## WC-type MoP, under biaxial strain of -0.5% in the (0001) plane
PBE results
N(E) within ~0.2 eV of E_F: 0.388 states/eV per atom
average electron speed at the Fermi level: 6.252 10⁵ m/s
total energy per atom referenced to zero strain: 0.836 meV per atom
mean in-plane normal stress in the tension-positive convention: -1.900 GPa

## TiO2-II in Pbcn, -1.5% uniaxial strain along [001]
rigid-ion Morse (force field) results
minimum optical phonon frequency ω_min at the Γ point (imaginary modes negative): 216.9 cm⁻¹

## rhombohedral CdMnTe2 in No. 160, at a pressure of 0.5 GPa
LDA results
remark: not the ground state
total magnetic moment per atom: 1.25 μB/atom

## monoclinic RhIr3Mn4Si4 in No. 6, ε = -2.4% along [010], all other strain components zero
PET-OMat-S (machine-learned potential) results
total energy per atom referenced to zero strain: 6.976 meV per atom
uniaxial stress (+ tensile, − compressive): -6.626 GPa